Simulation summary

hybrid DFT (HSE06) predicts that the silicon-vacancy pair (Si_La–Vac_O) in A-La₂O₃ (charge 0, spin 1/2, on the O site with 4 La at a mean 2.39 Å, about Cs symmetry, nucleus: O with 4 La at 2.33 to 2.43 Å, 2.43 Å from the atom with the most spin, mean of 2 alike) (remark: this charge is never the stable one) has a ¹⁷O A-tensor eigenvalue of smallest magnitude of 0.91 MHz, an oxygen-17 hyperfine interaction tensor eigenvalue with the middle absolute value of 1.26 MHz, an oxygen-17 hyperfine interaction tensor eigenvalue farthest from zero of -9.85 MHz and a core correction A_1c to the ¹⁷O Fermi-contact hyperfine coupling of 2.43 MHz.
DD-PBE0 on HSE06 geometries gives C on As's site next to Ga on As's site in zinc-blende GaAs (space group F-43m) (charge 0, spin 1/2, about Cs symmetry, nucleus: Ga with 1 Ga at 2.38 Å and 3 As at 2.45 to 2.47 Å, 2.38 Å from the atom with the most spin) (remark: probably depends on the cell's size; rough, as it's sensitive to the k-mesh; the isotropic part lacks core polarization) a gallium-69 contact hyperfine constant of -55.2 MHz and a ⁶⁹Ga anisotropic hyperfine parameter b (A∥ = a + 2b) of -0.91 MHz.